Computed values

We ran HSE06 on AlAs$_2$In$_2$P [P1] and found that its calculated widest DOS gap near the Fermi level E$_F$ is 1.489 eV and its calculated E$_{gap}$ (HOMO-LUMO) is 1.489 eV.
We ran r2SCAN on a Cl$_4$Cs$_2$F$_2$Ge(100) slab [I4/mmm] (7.0 Å slab) and found that its surface energy is 0.11 J/m2.
We ran HSE06 on tungsten molybdenum selenide (WMo$_3$Se$_8$) [Imm2] and found that its calculated widest DOS gap near the Fermi level E$_F$ is 1.419 eV and its calculated E$_{gap}$ (HOMO-LUMO) is 1.419 eV.
We ran PBEsol+DMFT on barium magnesium ruthenium oxide (Ba$_2$MgRuO$_6$) [Fm$\bar{3}$m] (remark: not the ground state) and found that its largest screened d-shell local moment in the paramagnetic phase is 1.299 μB and its maximum instantaneous local moment of a d shell is 2.036 μB.
We ran optB86b-vdW on indium aluminum telluride (InAlTe$_3$) [R3m] and found that its D(E) averaged from about 0.2 eV below to about 0.2 eV above E$_F$ is 0.323 states/eV per atom.
We ran PET-OMat-S (machine-learned potential) on the Rh-Sn compound Rh$_8$Sn [I4/mmm] and found that its elastic stiffness constant C$_{44}$ is 120.7 GPa, its Voigt-Reuss-Hill Poisson ratio ν$_{VRH}$ is 0.308, its isotropic aggregate V$_P$ is 5.456 km s⁻¹, its polycrystalline transverse sound velocity is 2.876 km s⁻¹ and its elastic Debye temperature θ$_D$ is 390.7 K.
When the (110) surface plane of Au-Cu compound AuCu [Pm$\bar{3}$m] (4.3 Å slab) is calculated with LDA (remark: doubtful: it includes the strain energy of another functional's geometry), the surface energy is 1.46 J/m2.
We ran PBEsol on the Ca-Mg-Y compound Ca$_2$Mg$_5$Y [I4/mmm] and found that its formation energy per atom is -0.07 eV per atom.
When ClI$_2$Rh [C2/m] is calculated with r2SCAN+D3(BJ), the hole conductivity effective mass (directional harmonic mean) is 1.537 mₑ.
When the (110) surface of NiSbTe [P213] (8.9 Å film) is calculated with MS-PBEl (remark: doubtful: it includes the strain energy of another functional's geometry), the surface energy is 0.67 J/m2.
When C$_2$Ge$_8$PbSi$_8$Sn [P1] is calculated with HSE06, the volume per atom is 20.1 Å3/atom.
We ran HSE06+D3 on an ultrathin sheet of lithium platinum bromide (Li$_2$PtBr$_6$) [P$\bar{3}$1m] (2 layers thick) and found that its EA is 4.82 eV.